First-principles data

| formula | symmetry | case | theory | result | experimental value |
|---|---|---|---|---|---|
| Ti3PtS6Se2 | P3m1 | - | r2SCAN+rVV10 | near-Fermi-level density of states (DOS, window half-width ≈ 0.4 eV) 0.256 states/eV per atom | - |
| Ga2S3 | R-3c | - | r2SCAN meta-GGA | calculated minimum direct energy gap 1.242 eV | Ga2S3 (Cc): band gap = 3.2 eV |
| AgAlGeO4 | I-4 | - | DD-PBE0 | calculated minimum direct energy gap 3.419 eV | - |
| LiSc2Ni | P4/mmm | - | PBEsol+DMFT | largest paramagnetic-state d-shell local moment at long times 0.067 μB; instantaneous d-shell moment (maximum over sites) 1.038 μB; quasiparticle mass enhancement 1.071 | - |
| Ni3Si | Pm-3m | - | MS-PBEl | near-Fermi-level density of states (DOS, window half-width ≈ 0.2 eV) 0.551 states/eV per atom; mean Fermi speed 1.621 10⁵ m/s | - |
| CoPd4Al5 | P4/mmm | - | DFT (PBEsol) | net spin moment 0.06 μB per atom | - |
| TaNbS5 | Immm | - | DFT (PBEsol) | near-Fermi-level density of states (DOS, window half-width ≈ 0.4 eV) 0.522 states/eV per atom | - |
| AgSbAs | P2_13 | pressure: 1 GPa | r2SCAN meta-GGA | V/N 22.9 A^3/atom | - |
| CdI2-type SiS2 | P-3m1 | - | DD-RSH-CAM | calculated E_g 2.48 eV | - |
| CaSiSeO6 | P312 | - | TASK | conduction-band effective mass 0.89 mₑ | - |
| Rb3NbSe3Te | Cc | - | DFT (PBEsol) | formation energy per atom -0.98 eV atom⁻¹ | - |
| Zr6FeCd5 | Immm | - | HSE06 hybrid DFT | V/N 20.6 A^3/atom | - |